With PBEsol on rescaled r2SCAN geometries, we obtain for a freestanding 4.03-nm-thick (111)-oriented thin film of cubic Ag (space group Fm-3m) (17 atomic layers, 300 K, current along [1-21]) (remark: not checked against measurements) a G_ball/W of 43.7 G₀/nm, a ballistic conductance per unit area of 0.851 ×10¹⁵ S/m², an area-normalized ballistic conductance relative to bulk of 0.961 and a CRTA conductivity divided by the bulk value at identical τ of 0.934.
With ωB97M-V//r2SCAN+rVV10, we obtain for a full inhibitor layer of isopropanol (bound by iPrOH + OH* → C3H7O* + H2O) on amorphous HfO2 with 6.7 OH per nm² (1.19 nm² cell, 5.0 molecules per nm²) (remark: r2SCAN+rVV10 missed its lab check on layers' densities and losses; one patch of a glass that a learned potential made; the full layer is unfavourable at 200 °C and 100 Pa) a mean per-molecule reaction energy (ΔE) of -0.11 eV and a reaction energy for re-adsorption of the most weakly bound molecule of 0.08 eV.
Calculations on gaseous HfMe (name: methylhafnium) with CCSD(T)//ωB97X-D3(BJ) (remark: not checked against measurements; more diffuse functions might bind the anion more; the ion is at best metastable) yield an electron affinity (adiabatic) of 0.12 eV and a vertical photodetachment energy of the anion of 0.14 eV.
Calculations on HfO2:Tm (Pca2₁, 12.5% cation-site substitution, 3.12% of O sites vacant for charge balance) (stress-free, one quasi-random Hf28Tm4O62 cell) with PBEsol yield a mean static relative permittivity at constant strain of 23.5, a static dielectric constant along the long a axis at fixed strain of 20.2, a clamped static relative permittivity along b of 23.7 and a clamped static relative permittivity along the polar axis c of 26.5.
Calculations on an In atom (bonded to 6 O; to 5 O without the defect; 3.83 Å from the defect) at an O vacancy holding one H (charge -1; as H on metal; the missing O was bonded to 3 Ga and 1 Zn; nearest metals Ga at 2.0 Å, Ga at 2.2 Å, Ga at 2.4 Å, Zn at 2.4 Å and Ga at 3.0 Å) in amorphous indium gallium zinc oxide with an atomic ratio of In:Ga:Zn = 1:3:2 with r2SCAN (remark: not checked against measurements; a learned potential made the glass; it may ionize in a larger cell; metals trap two of the electrons, and in HSE06 such forms are almost never as stable as charge +1; includes a lasting rearrangement of the glass; without the cell's charged background, about 0.2 eV higher per unit of positive charge; with the core hole its sign may differ) yield a ΔEB(In 1s, initial state) with respect to the pristine-film In average of 0.41 eV and an initial-state ΔBE(In 1s) vs. the same atom without the defect of 0.09 eV.
Calculations on the gas-phase reaction WF6 + SiH3OSiOSiH3 → W(SiF(OSiH3)2)F5 (second reactant: a molecular model of a twofold Si, which is a silylene; surface modeled: silica) with PW6B95-D3(BJ)//ωB97X-D3(BJ) (remark: not checked against measurements) yield an enthalpy barrier at 298 K with respect to the free reactants on the singlet potential energy surface of -6.1 kJ/mol.
With optB88-vdW//rev-vdW-DF2, we obtain for SiHOCH3 on Si-terminated NbSi2(10-12) (remark: the same calculation in rev-vdW-DF2 missed its lab check; the surface itself rearranges) a formation energy relative to CH4(g), H2O(g), SiH4(g) and H2(g) of -0.60 eV.
Calculations on an O atom (bonded to 2 In and 1 Zn; 3.92 Å from the defect) at an O vacancy holding one H (charge -1; as H on metal; the missing O was bonded to 2 In and 1 Zn; nearest metals Zn at 1.4 Å, Ga at 1.5 Å, In at 2.4 Å, Zn at 2.9 Å and Zn at 3.5 Å) in a-InGaZnO4 obtained at a quenching rate of 3 K ps⁻¹ with HSE06 on r2SCAN geometries (remark: such values missed their lab check; a learned potential made the glass; metals trap two of the electrons, and in HSE06 such forms are almost never as stable as charge +1) yield a ¹⁷O NMR quadrupolar coupling parameter C_Q of 4.87 MHz.
Calculations on Ag at an interstitial site in monoclinic ordered In0.125Al0.875N (space group Cm) (an ordered alloy) with HSE06 (remark: a lower state may be missing; a charge may not be stable; this method missed its lab check on levels) yield a zero-phonon transition energy for electron capture by the q = +2 defect of 4.27 eV, an E_rel (e⁻ capture at q = +2) of 0.53 eV, an average phonon energy ⟨ħω⟩ for electron trapping at a defect of charge +2 of 73 meV, a HR factor S, lower limit (e⁻ capture, charge state +2) of 7.3, a classical nonradiative multiphonon (NMP) barrier for electron capture in charge state +2 of 6.63 eV and an emission maximum assuming radiative electron capture by a center of charge +2 of 3.74 eV.
Calculations on an O atom (neighbours Ga at 1.88 Å (which has 4 O), Zn at 2.03 Å (4 O), Zn at 2.05 Å (4 O); 3.58 Å from the defect) at an O vacancy (charge +2; the missing O was bonded to 1 In and 2 Ga; nearest metals In at 1.8 Å, Ga at 2.1 Å, Ga at 2.9 Å, Zn at 3.2 Å and Ga at 3.3 Å) in amorphous indium gallium zinc oxide with an atomic ratio of In:Ga:Zn = 1:2:1 (1 eV broadening, energy scale calibrated to ZnO's measured peak) with LAK with a full core hole on r2SCAN geometries (remark: such values missed their lab check; a learned potential made the glass) yield a X-ray absorption onset E_onset at the O K edge (0.25 Mb criterion) of 532.27 eV, an O K-edge XAS centroid (528–548 eV) of 538.18 eV, a location of the 1st of 3 maxima in the O K-edge absorption cross-section of 533.9 eV, an O K-edge absorption peak energy (2nd of 3 peaks) of 537.6 eV and an O K-edge XAS peak energy E_peak (3rd of 3) of 544.0 eV.
With ωB97M-V//ωB97X-D3(BJ), we obtain for gaseous CHF2I (name: difluoroiodomethane) (remark: not checked against measurements) an AEA (anion consists of loosely bound fragments) of 1.15 eV.
With r2SCAN+rVV10, we obtain for Ag2 cluster adsorbed on Si(111) with 1 ML H (H to top Si atom ratio of 1:1) (unreacted with the surface) (remark: this method missed its lab check) an energy of the heaped or upright form less the flat-lying form of -0.07 eV.
With HSE06 (relaxed in HSE06), we obtain for the O2 interstitial in amorphous In-Ga oxide with a cation ratio of In:Ga = 3:1 (at a site beside a void where it rests at charge 0 as a triplet O2 molecule, with O bonded to In at 2.64 Å, and O bonded to no metal) (remark: a learned potential made the glass; not checked against measurements, and a related check on crystals missed; one site in one model) an effective U parameter (correlation energy) of 0.37 eV.
Calculations on scission of chemisorbed CH3CHC into adsorbed CH2CHC and adsorbed H on CsCl-type RuSi(110) with Ru/Si termination with harmonic transition-state theory on RPBE//rev-vdW-DF2 yield a log10 k_fwd (s⁻¹) at 200 °C of -1.5, a log10 k_fwd (s⁻¹) at 300 °C of 1.1, a log10 k_fwd (s⁻¹) at 400 °C of 2.9 and a base-10 logarithm of the per-site reverse rate constant in s⁻¹ at 300 °C and unit coverages of 5.6.
With r2SCAN+rVV10, we obtain for tricarbonyl(2,3-dimethylbutadiene)ruthenium adsorbed on a full inhibitor layer of butanethiol (bound by BuSH → C4H9S* + ½ H2; 5.7 per nm²), less one molecule per cell, on bare Ru(0001) surface (1.57 nm² cell) a sum of the Bader net atomic charges over the adsorbed molecule of -0.01 e.
Calculations on N on O's site in ZrSiO4 (space group I41/amd) (charge 0, spin 1/2, about Cs symmetry, nucleus: N with 1 Si at 1.71 Å and 2 Zr at 2.19 to 2.28 Å, part of the defect and with the most spin) with r2SCAN on HSE06 geometries yield a quadrupolar coupling constant CQ for nitrogen-14 of 5.92 MHz and a spin density integrated over the atom's Voronoi cell of 0.850 electrons.